DFT results

According to DFT-r2SCAN, Pt incorporated on the Hf sublattice (Pt(Hf)) in hafnium zirconate in Pc, monoclinic (polar orthorhombic phase, Hf and Zr in alternate (001) planes, charge -4, atom: Hf with 7 O at 2.10 to 2.38 Å and 1 Pt at 2.61 Å, 2.6 Å from the defect) has a Bader charge of Hf (ground state) of 2.55 e and a change in the Bader charge of Hf (from the perfect crystal) of -0.11 e.

At the DFT-r2SCAN level, a S–vacancy defect pair (S(O)–V(O)) in monoclinic hafnium dioxide (charge -2, on the O site with 3 Hf at 2.04 to 2.14 Å, atom: Hf with 5 O at 2.08 to 2.24 Å and 1 S at 2.41 Å, 2.1 Å from the defect) shows a Bader charge of Hf (ground state) of 2.16 e and a change in the Bader charge of Hf (from the perfect crystal) of -0.49 e.